* CoCuAl₂ (P4/mmm), at 8 GPa: PBEsol density of states N(E) averaged over approximately EF ± 0.2 eV 0.494 states/eV per atom, mean magnitude of the group velocity on the Fermi surface 4.500 10⁵ m/s, spin polarisation near the Fermi level 4.15 %, largest on-site spin moment 0.167 μ_B
* TiNbO₄ (Cmmm): PBE density of states N(E) averaged over approximately EF ± 0.2 eV 0.596 states/eV per atom
* YPtAl (P-62m): LAK (remark: doubtful) density of states N(E) averaged over approximately EF ± 0.2 eV 0.625 states/eV per atom
* HfZrNbN3 (Imm2), +2.25% biaxial strain in the (100) plane, other dimensions held: MS2 density of states N(E) averaged over approximately EF ± 0.2 eV 0.352 states/eV per atom
* MgCuO₂ (P-6m2): PBE density of states N(E) averaged over approximately EF ± 0.2 eV 0.455 states/eV per atom, mean magnitude of the group velocity on the Fermi surface 2.890 10⁵ m/s
* W3Ge2Si4 (I4/mmm), +1.5% biaxial strain in the (001) plane: PBEsol density of states N(E) averaged over approximately EF ± 0.2 eV 0.133 states/eV per atom, energy difference ΔE with respect to the unstrained lattice 9.177 meV per atom, direction-averaged in-plane stress σip (positive for tension) 7.012 GPa
* TiCo (P-6m2): WC density of states N(E) averaged over approximately EF ± 0.2 eV 1.346 states/eV per atom, mean magnitude of the group velocity on the Fermi surface 2.250 10⁵ m/s
* CrCoNi₂B₄ (Pm), biaxial ε∥ = +0.75%, (001) plane: LDA density of states N(E) averaged over approximately EF ± 0.2 eV 0.484 states/eV per atom